[PBEsol on r2SCAN+rVV10 geometries] a shorted capacitor of polar (Pca21) Hf0.5Zr0.5O2 (111) between Pt(111) electrodes, 6 cation planes thick, ordered alloy, fcc Pt strained to fit the film, abrupt single-domain model, polarization counted from cubic fluorite, with Nb in place of all the outermost cations and 1/2 O added for each outermost cation at its top interface, polarized away from the top interface (remark: the same calculation in HSE06 missed its lab check; an electrode reconstructed): electron Schottky barrier height with polarization pointing away from the interface = 1.73 eV, electron Schottky barrier height with polarization pointing toward the interface = 2.12 eV, hole SBH at the interface on the tail side of the polarization vector = 2.26 eV, hole barrier height for polarization directed toward the interface = 1.87 eV